HfZrW2V4Ge4 [I4mm]; SCAN; formation energy per atom: -0.38 eV per atom